Simulation summary

Crystal  Symmetry  Theory  Result
triclinic C28H22Cl2N4O8Re2  P-1  r²SCAN+rVV10  conduction-band effective mass 28° off the bc-plane normal 26 m0
MnTaV2O8  Cmmm  r²SCAN+U  electron effective mass along the c axis 1.2 m0; effective electron mass in the a direction 3.0 m0; electron effective mass me* along the b direction 5.2 m0
orthorhombic NaHgReO4  Cmcm  r²SCAN+rVV10  electron effective mass along the c axis 2.4 m0; effective electron mass in the a direction 2.5 m0; electron effective mass me* along the b direction 3.3 m0
monoclinic La2SnBr8  C2/m  r²SCAN+rVV10  electron effective mass me* along the b direction 1.9 m0; electron m* at 32° relative to the c axis 2.6 m0; electron m* at 13° relative to [101] 4.5 m0